Calculated properties

HSE06-D3(BJ)//r²SCAN+rVV10 with a ωB97M-V cluster correction gives the reaction N-H* + InCl3 → N-InCl2* + HCl (first ligand exchange) on β-Si3N4(0001) functionalized with 6.0 NH2 and 6.0 NH per square nanometer (slab area 1.50 nm² per cell) (remark: r2SCAN+rVV10 missed its lab check on barriers) an activation energy from the adsorbed state of 0.94 eV, a transition-state energy relative to the separated reactants of -1.18 eV, a reverse activation barrier from an intermediate of 0.33 eV and an overall ΔE‡ including the desorption step (greatest rise from any state to any that follows it) of 1.83 eV.

rev-vdW-DF2 predicts that O adatom on Ni-terminated δ-Ni2Si(100) (b < a < c setting) with 5.7 CO nm⁻² preadsorbed (cell cross-section 1.05 nm^2) has a net QTAIM charge on the adsorbate of -1.34 e, a Δφ on adsorption of 0.10 eV and a wavenumber of the stiffest harmonic adsorbate mode of 723 cm⁻¹.

HSE06 hybrid DFT gives H interstitial in amorphous In-Ga-Zn-O (In:Ga:Zn = 1:3:2) (O of the OH group coordinated to 1 In + 1 Zn, avg. of 3 sites, εF at CBM, vs. 1/2 H2) (remark: a learned potential made the glass; not checked against measurements) an E_form, charge state +1 of -0.53 eV.

DD-RSH-CAM gives Gd on Hf's site in HfSiO4 (I41/amd) a nearest-neighbor Gd-O distance (charge state +1) of 2.16 Å, a gadolinium displacement from the lattice site in the +1 charge state of 0.21 Å, a nearest-neighbor Gd-O distance (charge state 0) of 2.18 Å, a gadolinium displacement from the lattice site in the 0 charge state of 0.11 Å, a nearest-neighbor Gd-O distance (charge state -1) of 2.25 Å and a gadolinium displacement from the lattice site in the -1 charge state of 0.00 Å.

HISS predicts that Ga-site Fe near the a-Al2O3/a-InGa3Zn2O8 interface (distance to interface 1 = 0.4 Å, in a-InGa3Zn2O8, O coordination number 4) (remark: one site in one model; the glass itself may hold the carrier) has an ε(0/-1) − E_VBM, a-InGa3Zn2O8 of 3.50 eV.

HSE06 (relaxed in HSE06) gives substitutional N on the O site in amorphous In-Zn-O (In:Zn = 5:1) (at an O site with original In–O bond lengths of 2.04, 2.07 and 2.11 Å) (remark: a learned potential made the glass; not checked against measurements, and a related check on crystals missed; the RPA puts such levels lower in energy; one site in one model; includes a lasting rearrangement of the glass) a charge-state transition level (1+/1-) under the CBM of -0.06 eV.

r²SCAN-D4 on a saddle from the learned potential OrbMol-v2 predicts that the gas-phase formation of IrI(CO)4 and H2 from IrH(CO)4 and HI by protonolysis (remark: not checked against measurements; DFT didn't confirm this saddle) has a singlet TS electronic energy with respect to the isolated reactants of 127.5 kJ mol⁻¹.

r²SCAN+rVV10 predicts that the band of the rock of CH3 bonded to N (the 3rd highest in wavenumber of 4 such; 2 modes per cell) at the reacting site after the step O-H* + SiMe2(NMe2)2 → O-SiMe(NMe2)2* + CH4 on amorphous SiO2 with 4.1 OH per nm² (1.5 nm² cell) (remark: such values missed their lab check in r2SCAN+rVV10; one small patch, and a learned potential made the glass; the product may have lower forms) has an intensity-weighted mean harmonic frequency of 1161 cm⁻¹ and a vibrational wavenumber in the harmonic approximation with hydrogen exchanged for deuterium of 924 cm⁻¹.

HSE06 ΔSCF on r²SCAN geometries predicts that an O atom (neighbours Ga at 1.78 Å (which has 4 O), In at 2.11 Å (5 O), In at 2.15 Å (6 O); 2.78 Å from the defect) at an O vacancy holding one H (charge +1; as H on metal; the missing O was bonded to 3 Ga; nearest metals Ga at 1.6 Å, Ga at 2.8 Å, Ga at 2.9 Å, In at 3.1 Å and Ga at 3.5 Å) in amorphous indium-gallium oxide (1:2 In:Ga) (remark: not checked against measurements; a learned potential made the glass; without the cell's charged background, about 0.2 eV higher per unit of positive charge) has an oxygen 1s core-level binding energy minus its mean value in the film without defects of -0.65 eV.

r²SCAN on HSE06 geometries predicts that a defect pair of Al substituting for Ga and F substituting for N in wurtzite gallium(III) nitride (charge +1, spin 1/2, about Cs symmetry, nucleus: N with 4 Ga at 1.94 to 1.95 Å, 1.94 Å from the atom with the most spin, mean of 2 alike) (remark: this charge is never the stable one) has a N↑ − N↓ in the atom's Voronoi cell of 0.051 electrons.

optB88-vdW//rev-vdW-DF2 predicts that Pt(CH3)2(cod) adsorbed on Pt(111) (cod: 1,5-cyclooctadiene) (remark: the same calculation in rev-vdW-DF2 missed its lab check on binding energies) has a free energy of adsorption with harmonic vibrational contributions at 200 °C and 10 Pa of -0.73 eV, a free energy of adsorption with harmonic vibrational contributions at 300 °C and 10 Pa of -0.43 eV and a free energy of adsorption with harmonic vibrational contributions at 400 °C and 10 Pa of -0.13 eV.

r²SCAN+rVV10 predicts that H2O2 on amorphous Al2O3 bearing 7.2 nm⁻² F (undissociated, 0.90 molecules/nm²) (remark: not checked against measurements; one small patch, and a learned potential made the glass; the surface is metastable, as it has a lower form; a bond of the surface opens) has an adsorption energy (negative if bound) of -1.35 eV.

optB88-vdW//rev-vdW-DF2 gives the reaction H2* + Cl* → HCl* + H* on Al-terminated D023-ZrAl3(110) (remark: not checked against measurements) a reaction energy at infinite separation of the adsorbed species of 1.39 eV.

RPBE//rev-vdW-DF2 gives Cl transfer to the surface (SiHCl3* → SiHCl2* + Cl*) on the Si-terminated Mo3Si(110) slab with a preadsorbed Br layer of 7.4 atoms nm⁻² (cell cross-section 1.35 nm^2) (remark: the barrier may be too high, as the path starts above the reactants' lowest state; the layer rearranges into a higher form than its reference, and a lower one may exist; a lower path may have been missed; the reactant is unbound in this method, so this means little) an energy barrier for the surface reaction from the adsorbed initial state of 3.43 eV.

harmonic transition-state theory on rev-vdW-DF2 predicts that SiH3CH3(ads) → SiH2CH3(ads) + H(ads) on TiSi2(111) (C54 phase, Si termination, F precoverage 15.4 nm⁻²) (cell cross-section 1.36 nm^2) (remark: this method missed its lab check on clean surfaces' barriers; the surface itself rearranges; the layer rearranges into a lower form than its reference; the layer has a lower arrangement that the search missed; counts from the reactant's rearranged layer; the top may be too high, as its layer is in a higher form than the reactant's; may include a further rebuilding of the surface) has a log10 of the forward rate constant in s⁻¹ at 200 °C of -10.4, a log10 of the forward rate constant in s⁻¹ at 300 °C of -6.8 and a log10 of the forward rate constant in s⁻¹ at 400 °C of -4.2.

PBEsol (partly with r²SCAN force constants) + T-matrix and Boltzmann transport predicts that Pt substituting for Ga in zinc blende gallium(III) arsenide (q = +1, n_def = 1 × 10²⁰ cm⁻³, no scattering by free carriers) (remark: the same calculation in r2SCAN missed its lab check on dopants that give free carriers; the defect's scattering is probably a little low; rough, as its electronic state depends on the k-points; the force constants are rough; sensitive to a small gap between the defect's levels) has a mode-averaged phonon-defect scattering rate at ν = 0.5 THz of 0.96 ns⁻¹, a mode-averaged phonon-defect scattering rate at ν = 1 THz of 91 ns⁻¹, a mode-averaged phonon-defect scattering rate at ν = 1.5 THz of 96 ns⁻¹, a mode-averaged phonon-defect scattering rate at ν = 2 THz of 75 ns⁻¹, a mode-averaged phonon-defect scattering rate at ν = 3 THz of 54 ns⁻¹ and a mode-averaged phonon-defect scattering rate at ν = 4 THz of 68 ns⁻¹.